When La-substituted m-phase HfO₂ (P21/c) with a La cation fraction of 6.25% and a compensating O-vacancy fraction of 1.56% (film constrained in plane to the (001) net of the polar phase, biaxially strained by -3%, own lowest-energy orientation, alloy modeled by one Hf₃₀La₂O₆₃ SQS) is calculated with r2SCAN+rVV10, the average QTAIM atomic charge of La is 2.12 e, the average QTAIM atomic charge of Hf is 2.70 e and the average QTAIM atomic charge of O is -1.36 e.

When polar o-Hf₀.₅Zr₀.₅O₂ with 6.25% of the cations replaced by La and 1.56% of the O sites left vacant as compensation (film constrained in plane to the (111) net of the polar phase, biaxially strained by +3%, own lowest-energy orientation, alloy modeled by one Hf₁₅Zr₁₅La₂O₆₃ SQS) is calculated with r2SCAN+rVV10, the average QTAIM atomic charge of La is 2.15 e, the average QTAIM atomic charge of Hf is 2.73 e, the average QTAIM atomic charge of Zr is 2.68 e and the average QTAIM atomic charge of O is -1.36 e.